DFT results

PBEsol predicts that trigonal Cu3Hg2Ag in P-3m1, No. 164 has a heat of formation of 0.1 eV atom⁻¹.

MS-B86bl gives YTiHfIr2 in I-4m2 a heat of formation of -0.8 eV atom⁻¹.

PBEsol predicts that monoclinic ScYCa4S6 in C2/m, No. 12 has a heat of formation of -2.1 eV atom⁻¹.

MACE-MPA-0 (machine-learned potential) gives rhombohedral RhAuTe2 in R-3m, No. 166 a heat of formation of -0.3 eV atom⁻¹.

r2SCAN predicts that Sc3Ru3Ge2Si in P-62m has a heat of formation of -1.0 eV atom⁻¹.

PBEsol predicts that Mg2ZrO4 in Pbam has a heat of formation of -3.0 eV atom⁻¹.

PBEsol gives Pd3AgCu2 in P4/mmm a heat of formation of -0.1 eV atom⁻¹.

PET-OMAD-S (machine-learned potential) gives monoclinic Cu2RbCs3AsP in Pm, No. 6 a heat of formation of -0.3 eV atom⁻¹.

PBEsol+D3(BJ) predicts that trigonal Zn5MgS5Se in P3m1, No. 156 (remark: doubtful: it includes the strain energy of another functional's geometry) has a heat of formation of -0.9 eV atom⁻¹.

r2SCAN gives Rb2Na3LiH6 in C2 a heat of formation of -0.3 eV atom⁻¹.

HSE06 gives rhombohedral AuCs2Cl in R-3m, No. 166 a heat of formation of -1.2 eV atom⁻¹.

PET-OMat-S (machine-learned potential) gives orthorhombic AlCuPd2 in Cmmm, No. 65 a heat of formation of -0.6 eV atom⁻¹.

r2SCAN gives orthorhombic In3Co3Ir3HfLu2 in Imm2, No. 44 (remark: not the ground state) a heat of formation of -0.5 eV atom⁻¹.

r2SCAN+D3(BJ) predicts that rhombohedral Al5Ga3As4P4 in R3m, No. 160 (remark: doubtful: it includes the strain energy of another functional's geometry) has a heat of formation of -0.6 eV atom⁻¹.

HSE06 gives monoclinic CaSr2Ba2O5 in Cm, No. 8 a heat of formation of -2.7 eV atom⁻¹.

rSCAN predicts that TiSn2S3Se3 in P3m1 (remark: doubtful: it includes the strain energy of another functional's geometry) has a heat of formation of -0.7 eV atom⁻¹.

PBEsol gives orthorhombic SnAg2STe2 in Cmc21, No. 36 a heat of formation of -0.1 eV atom⁻¹.

HSE06 gives monoclinic Sn3Pd6SrBa2 in C2/m, No. 12 a heat of formation of -0.8 eV atom⁻¹.

rev-vdW-DF2 gives orthorhombic Zr2N in Pnnm, No. 58 a heat of formation of -1.4 eV atom⁻¹.

rev-vdW-DF2 predicts that trigonal SnRu3Hf2 in P-3m1, No. 164 (remark: doubtful: it includes the strain energy of another functional's geometry) has a heat of formation of -0.7 eV atom⁻¹.

SCAN predicts that orthorhombic RhIrW2 in Cmmm, No. 65 (remark: doubtful: it includes the strain energy of another functional's geometry) has a heat of formation of -0.2 eV atom⁻¹.

BEEF-vdW predicts that Mo2PtNi in Pmm2 has a heat of formation of -0.1 eV atom⁻¹.

HSE06 gives trigonal Mo2Ti3Nb4 in P-3m1, No. 164 (remark: doubtful: it includes the strain energy of another functional's geometry) a heat of formation of 0.0 eV atom⁻¹.

r2SCAN predicts that Ta4Nb2Mo3W3 in I4/mmm has a heat of formation of -0.1 eV atom⁻¹.